DFT results

RhCs$_4$O$_4$ (010) surface [C2/m], film thickness 6.6 Å by HISS -> electron affinity 0.51 eV
Cu$_3$Au$_2$ (0001) surface [R-3m], film thickness 14.3 Å by PBEsol -> density of states within about 0.2 eV of the Fermi level 0.321 states/eV per atom
Rh2Pd [I4/mmm] by PBEsol -> lowest optical phonon at the zone centre (negative if imaginary) 140.1 cm⁻¹
InAg$_2$Y$_5$ [I4/mcm], Hg$_{In}$, site fraction 1/4 by LDA -> density of states within about 0.4 eV of the Fermi level 1.302 states/eV per atom
orthorhombic CuGeO$_3$, Mn$_{Cu}$, site fraction 1/6 by r2SCAN+rVV10 (remark: not the ground state) -> net spin moment of the cell 8.002 μB, largest spin moment on one atom 3.430 μB
Ga$_4$NP$_2$Sb [Pmm2], Se$_{Sb}$, site fraction 1/4 by r2SCAN -> lattice constant a 3.783 Å, lattice constant b 3.811 Å, lattice constant c 10.73 Å, mean distance from the doped site to its 4 nearest neighbours 2.528 Å, change in volume per atom -0.895 %
VTi$_4$Ge$_3$ [C2/c], Mo$_{V}$, site fraction 1/4 by PET-OMat-S (machine-learned potential) -> substitution energy 0.08 eV
GaNi$_2$Ti (110) surface [P4/mmm], film thickness 6.4 Å by HSE06 (remark: doubtful: it includes the strain energy of another functional's geometry) -> surface energy 1.48 J/m2